Calculated properties

HfNb<sub>3</sub>Co<sub>8</sub>Cu<sub>4</sub> (Pm-3m) was studied in PBEsol+DMFT, where its highest long-lived on-site d-electron moment in the paramagnetic (PM) phase equals 0.128 μB, its maximum instantaneous local moment of a d shell equals 1.729 μB and its ratio of the quasiparticle effective mass to the band mass equals 1.369. NiIn<sub>2</sub>O<sub>4</sub> (Imma) (constrained to the NiGa<sub>2</sub>O<sub>4</sub> lattice) was studied in PBEsol+DMFT, where its highest long-lived on-site d-electron moment in the paramagnetic (PM) phase equals 1.798 μB and its maximum instantaneous local moment of a d shell equals 1.854 μB. Within PBEsol+DMFT, Ru<sub>2</sub>RhNi<sub>2</sub>Ga<sub>5</sub> (R-3m) (+0.5% axial strain in the [0001] direction) is found to have a highest long-lived on-site d-electron moment in the paramagnetic (PM) phase of 0.076 μB, a maximum instantaneous local moment of a d shell of 1.433 μB and a ratio of the quasiparticle effective mass to the band mass of 1.196. CrMoPt2Ni12 (Cmmm) (+4.5% shear strain between [001] and [010]) was studied in PBEsol+DMFT, where its highest long-lived on-site d-electron moment in the paramagnetic (PM) phase equals 2.405 μB, its maximum instantaneous local moment of a d shell equals 3.034 μB and its ratio of the quasiparticle effective mass to the band mass equals 2.321. MnPt<sub>3</sub> (P4/mmm) (+0.8% biaxial strain parallel to (001)) was studied in PBEsol+DMFT, where its highest long-lived on-site d-electron moment in the paramagnetic (PM) phase equals 3.606 μB and its maximum instantaneous local moment of a d shell equals 3.762 μB. Within PBEsol+DMFT, Cr<sub>3</sub>Ru (Cmcm) is found to have a highest long-lived on-site d-electron moment in the paramagnetic (PM) phase of 0.426 μB, a maximum instantaneous local moment of a d shell of 2.046 μB and a ratio of the quasiparticle effective mass to the band mass of 1.364. Rb<sub>2</sub>CuVCl<sub>6</sub> (P-3m1) was studied in PBEsol+DMFT, where its highest long-lived on-site d-electron moment in the paramagnetic (PM) phase equals 2.965 μB and its maximum instantaneous local moment of a d shell equals 3.092 μB. Fe<sub>3</sub>Pd<sub>5</sub> (P4/mmm) (-1.6% axial strain in the [100] direction) was studied in PBEsol+DMFT, where its highest long-lived on-site d-electron moment in the paramagnetic (PM) phase equals 2.829 μB and its maximum instantaneous local moment of a d shell equals 2.977 μB. SnV<sub>2</sub>S<sub>5</sub>Te (P3m1) (constrained to the SnMo<sub>2</sub>S<sub>5</sub>Te lattice) was studied in PBEsol+DMFT, where its highest long-lived on-site d-electron moment in the paramagnetic (PM) phase equals 0.641 μB, its maximum instantaneous local moment of a d shell equals 1.907 μB and its ratio of the quasiparticle effective mass to the band mass equals 1.608. Within PBEsol+DMFT, Hf<sub>4</sub>MoS<sub>8</sub>Te<sub>2</sub> (P3m1) is found to have a highest long-lived on-site d-electron moment in the paramagnetic (PM) phase of 0.416 μB, a maximum instantaneous local moment of a d shell of 1.958 μB and a ratio of the quasiparticle effective mass to the band mass of 1.148. V<sub>3</sub>FeAl<sub>2</sub>C<sub>2</sub> (P3m1) (+1% biaxial strain parallel to (0001)) was studied in PBEsol+DMFT, where its highest long-lived on-site d-electron moment in the paramagnetic (PM) phase equals 0.983 μB, its maximum instantaneous local moment of a d shell equals 1.930 μB and its ratio of the quasiparticle effective mass to the band mass equals 1.884. Pd2PtZn2O8 (C2/m) was studied in PBEsol+DMFT, where its highest long-lived on-site d-electron moment in the paramagnetic (PM) phase equals 0.054 μB and its maximum instantaneous local moment of a d shell equals 1.108 μB.